Simulation summary

Compound  Symmetry  Functional  net spin moment [μB/atom]
Zr3Nb3CN5  P4mm, #99  DFT-r2SCAN  0.00
Na18LiMg17RhBi17  Pm, #6  r2SCAN+rVV10  0.00
W(AsO3)(AsO4)  C2, #5  r2SCANh  0.00
ordered Rb0.25Na0.25Li1.5Si2O5  C2/m, #12  r2SCAN+rVV10  0.00
CaMnB2O6  C2/c  DFT-r2SCAN  0.00
Na2Pt3P  P4332  DFT-r2SCAN  0.00
Ag2CdSiTeSe3  Cm, #8  r2SCANh  0.00
K2Cu3Si4O8Te2  P-3m1, #164  DFT-r2SCAN  0.00